DFT results

An In atom (bonded to 5 O and 1 H; to 6 O without the defect; 1.85 Å from the defect) at an O vacancy with one H 2.3 Å away (charge -1; as H on metal; the missing O was bonded to 1 In, 2 Ga and 1 Zn; the metals nearest to the vacant site are Ga at 1.6 Å, In at 1.7 Å, Ga at 2.5 Å, Zn at 2.6 Å and In at 3.7 Å) in amorphous In-Ga-Zn-O (In:Ga:Zn = 1:2:1) was studied in HSE06 on r²SCAN geometries (remark: such values missed their lab check, which had only other elements; a learned potential made the glass; metals trap two of the electrons, and in HSE06 such forms are almost never as stable as charge +1), where its quadrupole coupling C_Q of ¹¹⁵In equals 300 MHz.
Within DFT-r2SCAN, an In atom (bonded to 5 O; to 4 O without the defect; 3.59 Å from the defect) at an O vacancy with one H 3.0 Å away (charge -1; as H on metal; the missing O was bonded to 1 Ga and 2 Zn; the metals nearest to the vacant site are Ga at 1.6 Å, Zn at 1.7 Å, Zn at 2.0 Å, Zn at 3.0 Å and Zn at 3.2 Å) in amorphous In-Ga-Zn oxide (In:Ga:Zn = 5:1:3) (remark: such values missed their lab check, which had only other elements; a learned potential made the glass; it may ionize in a larger cell; metals trap two of the electrons, and in HSE06 such forms are almost never as stable as charge +1; the sign means little, as η is near 1) is found to have a quadrupole coupling C_Q of ¹¹⁵In of 271 MHz and a field-gradient asymmetry η of 0.92.
An In atom (bonded to 6 O at 2.10 to 2.25 Å) in amorphous indium gallium oxide with an atomic In:Ga ratio of 3:1 (defect-free quenched configuration #5) was studied in r²SCAN with semicore states (remark: such values missed their lab check, which had only other elements; a learned potential made the glass), where its quadrupole coupling C_Q of ¹¹⁵In equals 129 MHz.
An In atom (bonded to 5 O; to 6 O without the defect; 2.50 Å from the defect) at an O vacancy (charge +2; the missing O was bonded to 2 In and 2 Zn; nearest metals Zn at 2.2 Å, In at 2.5 Å, Zn at 2.6 Å, In at 2.7 Å and Zn at 3.6 Å) in amorphous In-Ga-Zn oxide (In:Ga:Zn = 3:1:1) was studied in DFT-r2SCAN (remark: such values missed their lab check, which had only other elements; a learned potential made the glass), where its quadrupole coupling C_Q of ¹¹⁵In equals -293 MHz and its field-gradient asymmetry η equals 0.61.
An In atom (bonded to 6 O; 3.66 Å from the defect) at interstitial H (charge +1; as a hydroxyl; nearest metals Zn at 2.4 Å, In at 2.6 Å, In at 2.7 Å, In at 3.0 Å and In at 3.1 Å) in amorphous indium zinc oxide with an atomic In:Zn ratio of 5:1 was studied in HSE06 on r²SCAN geometries (remark: such values missed their lab check, which had only other elements; a learned potential made the glass), where its quadrupole coupling C_Q of ¹¹⁵In equals -313 MHz.
An In atom (bonded to 5 O; 3.79 Å from the defect) at an O vacancy holding two H (charge +2; as one H on metal and a hydroxyl; the missing O was bonded to 2 In and 1 Ga; nearest metals Ga at 1.9 Å, In at 2.2 Å, In at 2.2 Å, In at 3.4 Å and In at 3.7 Å) in amorphous indium gallium oxide with an atomic In:Ga ratio of 2:1 was studied in DFT-r2SCAN (remark: such values missed their lab check, which had only other elements; a learned potential made the glass; the sign means little, as η is near 1), where its quadrupole coupling C_Q of ¹¹⁵In equals 355 MHz and its field-gradient asymmetry η equals 0.95.
Within LAK on r²SCAN geometries, an In atom (bonded to 5 O; 3.86 Å from the defect) at interstitial H (charge -1; as H on metal; nearest metals In at 1.9 Å, In at 2.0 Å, In at 2.8 Å, In at 3.3 Å and In at 3.6 Å) in amorphous In₂O₃ (remark: such values missed their lab check, which had only other elements; a learned potential made the glass; usually not the lowest form at this charge) is found to have a quadrupole coupling C_Q of ¹¹⁵In of 90 MHz.
An In atom (bonded to 5 O; 3.45 Å from the defect) at an O vacancy (charge 0; the missing O was bonded to 2 In and 2 Ga; nearest metals In at 1.8 Å, Ga at 2.1 Å, Ga at 2.1 Å, In at 2.6 Å and Ga at 3.3 Å) in amorphous indium gallium oxide with an atomic In:Ga ratio of 1:2 was studied in LAK on r²SCAN geometries (remark: such values missed their lab check, which had only other elements; a learned potential made the glass), where its quadrupole coupling C_Q of ¹¹⁵In equals 226 MHz.